Calculations on Cs2PbBr3Cl [Immm, orthorhombic] with r2SCAN+rVV10 shifted to the HSE06 gap yield a photon energy at which the direct absorption coefficient reaches 1 μm⁻¹ of 2.90 eV, a theoretical absorption onset relative to the band gap of 0.00 eV, a photon energy at which the direct absorption coefficient reaches 10 μm⁻¹ of 3.72 eV, an α at 589 nm (direct transitions only) of 0.00 per μm and an ideal PCE at 0.5 μm absorber thickness (direct transitions only) of 5.8 %.

Calculations on Pd8Bi2P [Immm] with DFT (r2SCAN) yield a Pd 4d contribution to N(EF) in states per eV per Pd atom of 0.26, a Bi 6s contribution to N(EF) in states per eV per Bi atom of 0.10, a Bi 6p contribution to N(EF) in states per eV per Bi atom of 0.45 and a P 3p contribution to N(EF) in states per eV per P atom of 0.27.

With DFT (r2SCAN), we obtain for CeCm2O6 [P-3m1, trigonal] a theoretical E_gap with SO coupling of 0.00 eV.

Calculations on Hf2InN [R-3m, rhombohedral] with DFT (r2SCAN) yield an average volume of hafnium atoms by Bader partitioning of 14.6 Å^3, an average volume of indium atoms by Bader partitioning of 25.8 Å^3 and an average volume of nitrogen atoms by Bader partitioning of 12.0 Å^3.

With r2SCAN+rVV10, we obtain for Rb2TcBr6 [Fm-3m, cubic] a largest sphere-integrated spin magnetisation of 2.20 μ_B.

With DFT (r2SCAN), we obtain for MgZnAl3 [P21/m] a plasma energy ħω_p of 7.07 eV, a root-mean-square Fermi velocity of 9.24 ×10⁵ m/s, a λ × ρ0 of 9.80 ×10⁻¹⁶ Ω m², a smallest intraband plasma frequency of 6.62 eV, a highest plasma frequency ωp in any direction of 7.67 eV and a resistivity–mean free path product along the best axis of 8.50 ×10⁻¹⁶ Ω m².

Calculations on Y2CuSi3 [Imm2] with DFT (r2SCAN) yield an Im ε_inter at ħω = 0.5 eV of 14, an Im ε_inter at ħω = 0.75 eV of 15, an Im ε_inter at ħω = 1 eV of 28, an Im ε_inter at ħω = 1.25 eV of 31, an Im ε_inter at ħω = 1.5 eV of 23 and an Im ε_inter at ħω = 2 eV of 17.

Calculations on Ni9SnSi2 [P4/mmm, tetragonal] with DFT (r2SCAN) yield a Si 3p electron count per atom (filled states) of 3.0 and an occupied Si 3p band center relative to the Fermi level of -5.09 eV.

Calculations on C12H18BrNO3 [P21, monoclinic] with r2SCAN+rVV10 yield an atomic volume of 9.1 Å^3/atom.

With r2SCAN+rVV10, we obtain for Ca3SbP [C2/m, monoclinic] a Sb 5s electron count per atom (filled states) of 1.8, a normalized first moment of the occupied Sb 5s projected density of states about the VBM of -8.36 eV, a Sb 5p electron count per atom (filled states) of 5.0, a normalized first moment of the occupied Sb 5p projected density of states about the VBM of -1.47 eV, a P 3p electron count per atom (filled states) of 5.0 and a normalized first moment of the occupied P 3p projected density of states about the VBM of -1.58 eV.

With r2SCAN+SOC, we obtain for RhAsS [P213] an electronic band gap at the r2SCAN+SOC level of 1.38 eV. When RhAsS (phase not stated) is measured, the band gap is 1.2 eV.

Calculations on Rb2NaYbBr6 [Fm-3m] with r2SCAN+rVV10 yield an Yb-site μ_spin magnitude (incl. SOC) of 0.75 μ_B.

Calculations on LiNbO3-type FeScO3 [R3c] with hybrid DFT (HSE06) yield a theoretical bandgap energy of 3.99 eV.

Calculations on LiErIn2Cl6 [P21/c] with r2SCAN+rVV10 yield an electron effective mass me* at 7° from a of 0.57 mₑ, an electron effective mass along the b axis of 0.65 mₑ and an electron m* at 7° relative to the a–b plane normal of 0.89 mₑ.

Calculations on Ti2Nb2C3 [C2/m, monoclinic] with DFT (r2SCAN) yield a Ti 3d electron count per atom (filled states) of 2.8, an occupied Ti 3d band center relative to the Fermi level of -2.85 eV, a Nb 4d electron count per atom (filled states) of 4.0, an occupied Nb 4d band center relative to the Fermi level of -3.21 eV, a C 2p electron count per atom (filled states) of 3.3 and an occupied C 2p band center relative to the Fermi level of -3.82 eV.

With DFT (r2SCAN), we obtain for Sr4Zn3Si [Pmm2] an atomic volume of 30.6 Å^3/atom.

Calculations on Cs2CrRhS4 [C2/c, monoclinic] with r2SCAN+rVV10 yield a ⟨q_Bader⟩(Cs) of 0.81 e, a ⟨q_Bader⟩(Cr) of 1.24 e, a ⟨q_Bader⟩(Rh) of 0.27 e and a ⟨q_Bader⟩(S) of -0.79 e.

Calculations on KMgPuBr6 [P-31c] with r2SCAN+rVV10 yield an atomic volume of 34.0 Å^3/atom.

Calculations on BiTiSe2 [P2/c, monoclinic] with DFT (r2SCAN) yield a density of states at the Fermi level with spin-orbit coupling of 0.56 per eV per atom.

Calculations on TiNiIrZn [I-4m2, tetragonal] with DFT (r2SCAN) (remark: metallic, and in good metals electrons carry most of the heat) yield a κe (Wiedemann–Franz, 300 K) of 60 W/mK, a K/μ of 2.63, a compressional wave velocity of 5.27 km s⁻¹, a speed of sound (transverse waves) of 2.65 km s⁻¹, a mean sound speed of 2.97 km s⁻¹, a Debye temp. of 373 K and a lower limit of lattice thermal conductivity of 1.0 W/mK.

With DFT (r2SCAN), we obtain for MgCu2In [Fm-3m, cubic] a Cu 3d contribution to N(EF) in states per eV per Cu atom of 0.053, an In 5s contribution to N(EF) in states per eV per In atom of 0.047 and an In 5p contribution to N(EF) in states per eV per In atom of 0.41.

Calculations on HfSnTe4 [Cmc21] with r2SCAN+rVV10 yield a pressure coefficient of the band gap dE_g/dP of -85.8 meV/GPa, a theoretical dE_g/d ln V of 2.00 eV, a theoretical direct-gap volume deformation potential aV of 2.67 eV and a modulus of hydrostatic compression of 23.3 GPa.

Calculations on Ba2Ca2BiSbO [I4mm, tetragonal] with DFT (r2SCAN) yield a r²SCAN bandgap excluding SOC of 0.68 eV.

With DFT (r2SCAN), we obtain for Hf6ZnSe2 [P-62m, hexagonal] a spectral reflectance R(λ) at 450 nm of 51 %, a spectral reflectance R(λ) at 550 nm of 56 %, a spectral reflectance R(λ) at 633 nm of 60 % and a spectral reflectance R(λ) at 650 nm of 60 %.

With DFT (r2SCAN), we obtain for BaSnTeO6 [P312, trigonal] a zz component of the Te electric-field-gradient tensor in its principal axis system of 2.09 ×10²¹ V/m², a Te-site field-gradient asymmetry parameter of 0.00, a zz component of the O electric-field-gradient tensor in its principal axis system of 10.3 ×10²¹ V/m², an O-site field-gradient asymmetry parameter of 0.66, an O NQCC (absolute value) of 6.37 MHz and a highest O NQR frequency of 1.78 MHz.

With DFT (r2SCAN), we obtain for Co2Rh2IrPt2 [C2/m, monoclinic] a DOS at the Fermi level of 1.08 per eV per atom.

Calculations on BaRh2Sn [Pmmn, orthorhombic] with DFT (r2SCAN) yield an atomic volume of 24.7 Å^3/atom.

Calculations on Ca2ScHfO6 [P21/c, monoclinic] with DFT (r2SCAN) yield a shortest Hf–O distance of 2.07 angstrom, a shortest Sc–O distance of 2.10 angstrom and a shortest Ca–O distance of 2.32 angstrom.

Calculations on BaGdCuSeS2 [Cmcm, orthorhombic] with r2SCAN+rVV10 yield a magnetization M of 0.00 μ_B/atom.

Calculations on Ni3InGe2 [P6/mmm, hexagonal] with DFT (r2SCAN) yield an atomic volume of 14.7 Å^3/atom.

With DFT (r2SCAN), we obtain for Zr6PdAs2 [P-62m, hexagonal] a DOS at the Fermi level of 0.73 per eV per atom.

Calculations on NiPdSi [P-62m, hexagonal] with DFT (r2SCAN) yield a zz component of the Ni electric-field-gradient tensor in its principal axis system of 0.88 ×10²¹ V/m², a Ni-site field-gradient asymmetry parameter of 0.71, a Ni NQCC (absolute value) of 3.46 MHz and a highest Ni NQR frequency of 1.87 MHz.